DFT results

Formula	Space group	Case	Functional	Result
AlSiP	R3m	(11-20)-plane biaxial strain: +0.75%	PET-MAD-S 1.6 (machine-learned potential)	E(ε) − E(0) 1.261 meV atom⁻¹; mean in-plane stress σ∥ (positive = tensile) 1.302 GPa
Co3PtGeSi3	R3	-	PBEsol	volume per atom 11.8 Å^3/atom
LaTaN2S	P4mm	-	PBEsol	C33 118.5 GPa; C44 30.21 GPa; Poisson's ratio from the Hill-averaged bulk and shear moduli 0.311; polycrystalline longitudinal sound velocity 4.986 km s⁻¹; transverse wave speed cT in a polycrystalline solid 2.613 km s⁻¹; θD from elastic constants 334.9 K
ZnAsS3	C2/m	-	PET-MAD-S 1.6+D3(BJ) (machine-learned potential)	lowest optical phonon frequency at Γ (imaginary shown as negative) 49.32 1/cm